Simulation summary

compound	space group	system	functional	remark	result
single Cl atom inserted into amorphous Ti37Al27C36	-	in one cell, at the highest saddle of the easiest endless path, with nearby atoms Al 2.35, Al 2.44, Ti 2.46, Ti 2.47, Ti 2.86 Å away, without zero-point energy	r²SCAN	not checked against measurements; for H in metallic glasses such barriers are mostly above the measured ones; a learned potential made the glass	permeability activation energy E_Φ per atom referenced to Cl2(g) 1.59 eV
Gd–Ti co-doped polar o-phase Hf0.5Zr0.5O2 (Pca2_1) with Gd on 12.5% and Ti on 6.25% of cation sites, compensated by vacancies on 3.12% of O sites	-	stress-free, one quasi-random Hf13Zr13Gd4Ti2O62 cell	r²SCAN+rVV10	the polar phase is strongly distorted	mean Z* of Gd 4.08 e; mean Z* of Hf 5.23 e; mean Z* of Zr 5.28 e; mean Z* of Ti 4.87 e; mean Z* of O -2.63 e
ZnGaInO4	No. 10	phosphorus-for-oxygen substitution, Ga and Zn ordered in rows, charge -1, Cs symmetry	PBEsol at r²SCAN's lattice	the structure may be metastable in r2SCAN	bond length r(P–Zn) in the defect centre 2.160 angstrom
F-terminated Si(110) (one F per surface Si atom)	-	etch step (*Si)SiF3 → *SiF + SiF2(g) (SiF2 leaving; once the site has reacted with 2 F2), 1.25 nm² cell	transition-state theory on HSE06-D3(BJ)//r²SCAN+rVV10 with a CCSD(T) cluster correction	r2SCAN+rVV10 missed its lab check on barriers	log10 of the first-order rate constant (s⁻¹) for crossing the reaction barrier at 25 °C -15.6; log10 of the first-order rate constant (s⁻¹) for crossing the reaction barrier at 250 °C -3.3; log10 of the first-order rate constant (s⁻¹) for crossing the reaction barrier at 600 °C 3.3